First-principles data

With RPBE//rev-vdW-DF2, we obtain for the CO2* → CO* + O* step on an Ru(0001) surface pre-dosed with 9.8 CO per nm² (in-plane cell area 1.02 nm²) (remark: the barrier may be too high, as the path starts above the reactants' lowest state) an activation energy of the reverse reaction from the separately adsorbed products of 1.32 eV.
Calculations on the reaction BH3* → BH2* + H* on Mo(110) precovered with 5.3 Cl per nm² (1.12 nm² cell) with RPBE//rev-vdW-DF2 (remark: the layer rearranges into a higher form than its reference, and a lower one may exist) yield an activation energy of the reverse reaction from the separately adsorbed products of 0.50 eV.
With optB88-vdW//rev-vdW-DF2, we obtain for the reaction Ni(CH2CHCH2)(Cp)* → Ni(CH2CHCH2)* + (Cp)* on Al/Ni-terminated NiAl(110) precovered with 12.8 Al per nm² (in-plane cell area 0.94 nm²) (remark: the same calculation in rev-vdW-DF2 missed its lab check on clean surfaces' barriers; the surface itself rearranges; DFT didn't follow the whole path) an activation energy of the reverse reaction from the separately adsorbed products of 2.70 eV.
With rev-vdW-DF2, we obtain for SiCl4(a) → SiCl3(a) + Cl(a) on Si-terminated t-MoSi2(112) predosed to a coverage of 12.1 O atoms/nm² (in-plane cell area 1.24 nm²) (remark: this method missed its lab check on clean surfaces' barriers; the surface itself rearranges; the layer rearranges into a lower form than its reference; the layer has a lower arrangement that the search missed; may include a further rebuilding of the surface) an activation energy of the reverse reaction from the separately adsorbed products of 1.77 eV.